Computed values

With r²SCAN+rVV10, we obtain for Fm-3m Ir(111) on P63/mmc Ti2AlC(0001) an ideal work of separation of 6.31 J m⁻², a shortest film–substrate distance of 2.48 angstrom and a ΔΦ (film relative to the substrate) of 0.826 eV.
Calculations on P63/mmc Cr2AlC(0001) on C2/c Ta2O5(100) with r²SCAN+rVV10 (remark: this method failed a lab check: work of separation) yield an ideal work of separation of 2.50 J m⁻².
Calculations on a film of NaCl(110) on Ba3V2O8(01-12), fit 2 with r²SCAN+rVV10 yield an ideal work of separation of 0.901 J m⁻², a shortest film–substrate distance of 2.27 angstrom and an interface dipole of 0.944 eV.
Calculations on a film of PdCoO2(01-12) on Ta2C(01-11) with r²SCAN+rVV10 yield an ideal work of separation of 3.12 J m⁻², a shortest film–substrate distance of 1.97 angstrom and a ΔΦ (film relative to the substrate) of 0.434 eV.
Calculations on a film of MnAs(10-10) on Cu(100) with r²SCAN+rVV10 yield an ideal work of separation of 2.01 J m⁻², a shortest film–substrate distance of 2.29 angstrom and a ΔΦ (film relative to the substrate) of 0.297 eV.
Calculations on Fm-3m BaS(100) on R-3m RbNdSe2(10-14) with r²SCAN+rVV10 yield an ideal work of separation of 0.878 J m⁻², a shortest film–substrate distance of 2.95 angstrom and an interface dipole of -0.760 eV.
Calculations on a film of InF3(0001) on GaF3(10-11) with r²SCAN+rVV10 yield an ideal work of separation of 1.44 J m⁻², a shortest film–substrate distance of 1.90 angstrom and an interface dipole of -1.14 eV.
Calculations on a film of hexagonal NbN(10-10) on ScAs(100) with r²SCAN+rVV10 yield an ideal work of separation of 0.926 J m⁻², a shortest film–substrate distance of 1.93 angstrom and a ΔΦ (film relative to the substrate) of 1.34 eV.
With r²SCAN+rVV10, we obtain for R-3 NiTiO3(0001) on P63mc CdSe(0001)A an ideal work of separation of 0.958 J m⁻², a shortest film–substrate distance of 2.39 angstrom and an interface dipole of -0.846 eV.
With r²SCAN+rVV10, we obtain for Fd-3m Si(100) on Pnma GeSe(100), fit 3 an ideal work of separation of 0.943 J m⁻², a shortest film–substrate distance of 2.38 angstrom and an interface dipole of 0.424 eV.
Calculations on a film of trigonal Si3N4(10-10) on cubic ZnS(110) with r²SCAN+rVV10 yield an ideal work of separation of 1.74 J m⁻², a shortest film–substrate distance of 1.98 angstrom and an interface dipole of -0.938 eV.
With r²SCAN+rVV10, we obtain for a film of BaO(100) on BaF2(111) an ideal work of separation of 0.481 J m⁻², a shortest film–substrate distance of 2.69 angstrom and an interface dipole of -0.472 eV.